- cyclo[C(C(C)(CH3))CHCHC(CH)CHCH]* + O* → cyclo[C(C(C)(CH3))CHCHC(C)CHCH]* + OH* on Ru(10-11): harmonic transition-state theory on rev-vdW-DF2 (remark: this method missed its lab check on barriers) log10 of the forward rate constant in s⁻¹ at 200 °C, per site at unit coverages 0.8, log10 of the forward rate constant in s⁻¹ at 300 °C, per site at unit coverages 2.9, log10 of the forward rate constant in s⁻¹ at 400 °C, per site at unit coverages 4.4, log10 of the reverse reaction rate per site in s⁻¹ at unit coverages and 300 °C 5.3